1. Mg4Te3Se (P-4m2): DFT-r2SCAN shear modulus 14 GPa, Young's modulus 39 GPa
2. Sc2Ni2Pb (Cmmm), (111) surface, no spin: DFT-r2SCAN work function 3.76 eV